Crystal, System, Method, Remark, E_ads of the molecule (negative = bound) [eV]
bare Ru(0001), "chlorotrimethylsilane adsorbed, 1.01 nm² cell", optB88-vdW//r2SCAN+rVV10, not checked against measurements, -0.76
clean (110) surface of molybdenum, "hexamethyldisilazane adsorbed, 1.12 nm² cell", rev-vdW-DF2//r2SCAN+rVV10, this method missed its lab check on desorption, -0.86
α-cristobalite SiO2(101) with 4.9 Si-H per nm², "MoOCl4 adsorbed, 1.63 nm² cell", r2SCAN+rVV10, not checked against measurements, -0.51
a-TiO2 (4.1 OH/nm²), "bis(ethylcyclopentadienyl)ruthenium adsorbed on a full inhibitor layer of acetylacetone (enol) (bound by Hacac + OH* → C5H7O2* + H2O; 2.0 per nm²), 1.46 nm² cell", rev-vdW-DF2//r2SCAN+rVV10, not checked against measurements; includes a rearrangement of the surface; one patch of a glass that a learned potential made, -0.96
"bare Si(100), with buckled dimers (p(2×2))", "PCl3 adsorbed, 1.18 nm² cell", HSE06-D3(BJ)//r2SCAN+rVV10, not checked against measurements, -1.28
a-Al2O3 (7.2 OH/nm²), "MoCl5 adsorbed on a full inhibitor layer of butanoic acid (bound by nPrCOOH + OH* → C4H7O2* + H2O; 4.5 per nm²), 1.11 nm² cell", rev-vdW-DF2//r2SCAN+rVV10, not checked against measurements; one patch of a glass that a learned potential made; the slab has a lower form, -0.52
a-Si3N4 surface bearing 4.3 NH2 groups and 4.3 NH groups per nm², "dimethylbis(methylcyclopentadienyl)hafnium adsorbed on a full inhibitor layer of acetylacetone (enol) (bound by Hacac + NH2* → C5H7O2* + NH3; 3.4 per nm²), 1.16 nm² cell", r2SCAN+rVV10, not checked against measurements; one patch of a glass that a learned potential made; the slab has a lower form, -0.77
bare W(110), "methoxytrimethylsilane adsorbed, 1.13 nm² cell", rev-vdW-DF2//r2SCAN+rVV10, this method missed its lab check on desorption, -0.83
"amorphous Si2N2O functionalized with NH2 at 1.7/nm², OH at 3.4/nm² and NH at 3.4/nm²", "SiHCl3 adsorbed, 1.18 nm² cell", rev-vdW-DF2//r2SCAN+rVV10, not checked against measurements; includes a surface proton's move; one patch of a glass that a learned potential made; the slab has a lower form, -0.46
amorphous HfO2 with 6.7 OH per nm², "HfI4 adsorbed on a full inhibitor layer of acetylacetone (enol) (bound by Hacac + OH* → C5H7O2* + H2O; 3.3 per nm²), less one molecule per cell,, 1.19 nm² cell", r2SCAN+rVV10, not checked against measurements; includes a rearrangement of the surface; one patch of a glass that a learned potential made, -1.38
clean (111) surface of copper, "bis(ethylcyclopentadienyl)ruthenium adsorbed on a full inhibitor layer of 2,2,6,6-tetramethyl-3,5-heptanedione (enol) (bound by Hthd → C11H19O2* + ½ H2; 1.3 per nm²), less one molecule per cell,, 1.48 nm² cell", optB88-vdW//r2SCAN+rVV10, "not checked against measurements; the inhibitors move aside, over an unknown barrier", -1.32
TiN(100) (clean surface), "(2,4-dimethylpentadienyl)(ethylcyclopentadienyl)ruthenium adsorbed on a full inhibitor layer of aniline (bound by aniline → C6H6N* + ½ H2; 4.5 per nm²), 1.78 nm² cell", rev-vdW-DF2//r2SCAN+rVV10, not checked against measurements; its electronic state is in doubt, -0.48